Computed values

reaction Ru(EtCp)2* → Ru(EtCp)* + (EtCp)* on Ru(10-15) by rev-vdW-DF2 → dTS(Ru-C), breaking bond 2.56 Å, TS imaginary mode frequency with a frozen slab (absolute value) 35 cm-1, transition-state net Bader charge of the adsorbate -0.54 e, ZPE correction to Ea,fwd 0.00 eV